[r²SCAN] Pd5Zr3 (No. 123): V/N = 17.6 Å³ per atom